Simulation summary

amorphous SiO2 with 4.1 OH per nm², bis(acetylacetonato)dicarbonylruthenium adsorbed on a full inhibitor layer of (dimethylamino)trimethylsilane (bound by SiMe3(NMe2) + H* → SiC3H9* + C2H7N; 2.8 per nm²), 1.45 nm² cell, gas at 10 Pa by transition-state theory on r2SCAN+rVV10 (remark: not checked against measurements; one patch of a glass that a learned potential made; the slab has a lower form; with estimated vibrations) => log10 of the fractional coverage of physisorbed or chemisorbed intact molecules in equilibrium with the gas at 250 °C, not counting reactions -7.9
bare cobalt(0001), bis(ethylcyclopentadienyl)ruthenium adsorbed on a full inhibitor layer of bis(dimethylamino)dimethylsilane (bound by SiMe2(NMe2)2 → SiC6H17N2* + ½ H2; 0.7 per nm²), supercell area 1.47 nm², p_gas = 10 Pa by transition-state theory on optB88-vdW//r2SCAN+rVV10 (remark: not checked against measurements; the inhibitors move aside, over an unknown barrier; with estimated vibrations) => log10 of the fractional coverage of physisorbed or chemisorbed intact molecules in equilibrium with the gas at 250 °C, not counting reactions -6.6
amorphous Ta2O5 with 4.7 OH per nm², bis(ethylcyclopentadienyl)ruthenium adsorbed on a full inhibitor layer of acetic acid (bound by AcOH + OH* → C2H3O2* + H2O; 3.9 per nm²), 1.27 nm² cell, gas at 10 Pa by transition-state theory on rev-vdW-DF2//r2SCAN+rVV10 (remark: not checked against measurements; one patch of a glass that a learned potential made; the slab has a lower form; with estimated vibrations) => log10 of the fractional coverage of physisorbed or chemisorbed intact molecules in equilibrium with the gas at 250 °C, not counting reactions -8.4
amorphous Al2O3 surface with an OH density of 7.2 nm⁻², MoCl5 adsorbed on a full inhibitor layer of 1,2,4-triazole (bound by triazole + OH* → C2H2N3* + H2O; 2.7 per nm²), supercell area 1.11 nm², p_gas = 10 Pa by transition-state theory on optB88-vdW//r2SCAN+rVV10 (remark: not checked against measurements; one patch of a glass that a learned potential made; the slab has a lower form; with estimated vibrations) => log10 of the fractional coverage of physisorbed or chemisorbed intact molecules in equilibrium with the gas at 400 °C, not counting reactions -0.7
bare ruthenium(0001), bis(cyclopentadienyl)ruthenium adsorbed on a full inhibitor layer of butanal (bound by butanal → C4H7O* + ½ H2; 3.8 per nm²), less one molecule per cell,, supercell area 1.57 nm², p_gas = 10 Pa by transition-state theory on optB88-vdW//r2SCAN+rVV10 (remark: not checked against measurements; with estimated vibrations) => log10 of the fractional coverage of physisorbed or chemisorbed intact molecules in equilibrium with the gas at 250 °C, not counting reactions -3.4
bare tungsten(110), MoCl5 adsorbed on a full inhibitor layer of acetic acid (bound by AcOH → C2H3O2* + ½ H2; 7.4 per nm²), less one molecule per cell,, supercell area 1.48 nm², p_gas = 10 Pa by transition-state theory on r2SCAN+rVV10 (remark: not checked against measurements; each molecule is taken to wait as the bound ion; the adsorbed precursor is ionized, so this holds only at about one per cell; with estimated vibrations) => log10 of the fractional coverage of physisorbed or chemisorbed intact molecules in equilibrium with the gas at 400 °C, not counting reactions 0.0
amorphous HfO2 surface with an OH density of 6.7 nm⁻², MoO2Cl2 adsorbed on a full inhibitor layer of trimethoxy(propyl)silane (bound by Si(nPr)(OMe)3 + H* → SiC5H13O2* + CH4O; 2.5 per nm²), supercell area 1.19 nm², p_gas = 10 Pa by transition-state theory on optB88-vdW//r2SCAN+rVV10 (remark: not checked against measurements; one patch of a glass that a learned potential made; with estimated vibrations) => log10 of the fractional coverage of physisorbed or chemisorbed intact molecules in equilibrium with the gas at 400 °C, not counting reactions -9.5
amorphous Si3N4 with surface densities of 4.3 NH2 and 4.3 NH per nm², tricarbonyl(trimethylenemethane)ruthenium adsorbed on a full inhibitor layer of acetic acid (bound by AcOH + NH2* → C2H3O2* + NH3; 4.3 per nm²), less one molecule per cell,, supercell area 1.16 nm², p_gas = 10 Pa by transition-state theory on HSE06-D3(BJ)//r2SCAN+rVV10 (remark: not checked against measurements; one patch of a glass that a learned potential made; the slab has a lower form; with estimated vibrations) => log10 of the fractional coverage of physisorbed or chemisorbed intact molecules in equilibrium with the gas at 250 °C, not counting reactions -8.1
bare molybdenum(110), H2O adsorbed on a full inhibitor layer of aniline (bound by aniline → C6H6N* + ½ H2; 2.6 per nm²), supercell area 1.54 nm², p_gas = 10 Pa by transition-state theory on r2SCAN+rVV10 (remark: this method missed its lab check on layers' densities and losses) => log10 of the fractional coverage of physisorbed or chemisorbed intact molecules in equilibrium with the gas at 250 °C, not counting reactions -7.5
amorphous TiO2 with 4.1 OH per nm², bis(ethylcyclopentadienyl)ruthenium adsorbed on a full inhibitor layer of acetic acid (bound by AcOH + OH* → C2H3O2* + H2O; 4.1 per nm²), less one molecule per cell,, 1.46 nm² cell, gas at 10 Pa by transition-state theory on r2SCAN+rVV10 (remark: not checked against measurements; one patch of a glass that a learned potential made; with estimated vibrations) => log10 of the fractional coverage of physisorbed or chemisorbed intact molecules in equilibrium with the gas at 250 °C, not counting reactions -4.5
bare copper(111), MoF6 adsorbed, supercell area 0.88 nm², p_gas = 10 Pa by transition-state theory on r2SCAN+rVV10 => log10 of the fractional coverage of physisorbed or chemisorbed intact molecules in equilibrium with the gas at 250 °C, not counting reactions 0.0
pristine TiN(100), MoO2Br2 adsorbed on a full inhibitor layer of butanethiol (bound by BuSH → C4H9S* + ½ H2; 5.6 per nm²), less one molecule per cell,, supercell area 1.78 nm², p_gas = 10 Pa by transition-state theory on r2SCAN+rVV10 (remark: not checked against measurements; it binds more strongly between the inhibitors; its electronic state is in doubt; rates may be too high at low temperature; the reference layer relaxed to a lower form; with estimated vibrations) => log10 of the fractional coverage of physisorbed or chemisorbed intact molecules in equilibrium with the gas at 400 °C, not counting reactions -10.4
amorphous WO3, OH coverage 4.1 nm⁻² (native WOx model), bis(ethylcyclopentadienyl)ruthenium adsorbed on a full inhibitor layer of acetic acid (bound by AcOH + OH* → C2H3O2* + H2O; 3.4 per nm²), less one molecule per cell,, supercell area 1.46 nm², p_gas = 10 Pa by transition-state theory on rev-vdW-DF2//r2SCAN+rVV10 (remark: not checked against measurements; its electronic state is in doubt; one patch of a glass that a learned potential made; with estimated vibrations) => log10 of the fractional coverage of physisorbed or chemisorbed intact molecules in equilibrium with the gas at 250 °C, not counting reactions -6.7
amorphous InGaZnO4 surface with an OH density of 6.9 nm⁻², HfCl4 adsorbed, supercell area 1.16 nm², p_gas = 10 Pa by transition-state theory on ωB97M-V//r2SCAN+rVV10 (remark: not checked against measurements; includes a rearrangement of the surface; one patch of a glass that a learned potential made; the adsorbed molecule has a nearly broken bond; the slab has a lower form) => log10 of the fractional coverage of physisorbed or chemisorbed intact molecules in equilibrium with the gas at 250 °C, not counting reactions 0.0